Simulation summary

## WC-type ZrTe
r2SCAN results
D_calc: 7.49 g/cm³
formation energy ΔE_cp relative to the most competing phases: -26 meV per atom
E_coh per atom: 5.02 eV atom⁻¹
total DOS at the Fermi energy: 0.12 per eV per atom

## Ca2NH in R-3m
r2SCAN results
incompressibility: 55 GPa

## Y2O3 in R-3c
HSE06 results
calculated E_g: 6.05 eV
lab value: Y2O3 (Ia-3): band gap = 5.6 eV (approximate value)

## CaAl9ZrO15(BO3) in P63/m
r2SCAN results
D_calc: 4.01 g/cm³
formation energy ΔE_cp relative to the most competing phases: -11 meV per atom
E_coh per atom: 6.57 eV atom⁻¹
lab value: density = 4.01 g/cm³ (painite)